## isolated slab with 8 metal-atom layers built from bulk ferroelectric Pca21 HfO₂ in the (101) orientation, polarization along c, fluorine substituted for oxygen 2:1 on both surfaces, 1 O replaced per surface per 36 Å² cell
one-shot HSE06 on r²SCAN+rVV10 orbitals and geometries results
remark: not checked against measurements; it may have no barrier to the lower form; only metastable; the k-mesh can miss a band edge
surface ionization energy at the positive end of the polarization: 7.13 eV
ionization energy (IE) at the face with negative polarization charge: 9.48 eV
P+ surface electron affinity: 2.49 eV
EA (negative polar face): 4.84 eV
theoretical E_gap (counting any surface states): 4.64 eV

## unsupported 6-cation-layer ZrO₂ (010) slab cleaved from the monoclinic P21/c phase, biaxial strain ε = +1.5%, bare surfaces
one-shot HSE06 on r²SCAN+rVV10 orbitals and geometries results
remark: this method missed its lab check; the k-mesh can miss a band edge
ionization energy from the bulk VBM averaged over both surfaces: 8.77 eV